Q: What does r2SCAN ΔSCF on r2SCAN+rVV10 geometries give for a surface Zr atom (bonded to 6 O, and to O of the adsorbate; 1.6 Å below the adsorbate-free surface's top heavy atom; one of 2 alike) beside the adsorbed product of the step O-H* + MoO2Cl2 → O-MoO2Cl* + HCl on hydroxylated monoclinic ZrO2(-111), with 4.5 bridging OH per nm² (coverage 0.75 per nm²) (remark: its lab check passed, but had no case like this; the product may have lower forms; less sure for a transition metal in a compound)?
A: The core-level Zr 3d5/2 binding-energy shift (relative to the substrate's own line) is 0.04 eV, the initial-state part of the Zr 3d5/2 shift (relative to the substrate's own line) is -0.03 eV and the final-state (screening) part of the Zr 3d5/2 shift (relative to the substrate's own line) is 0.07 eV.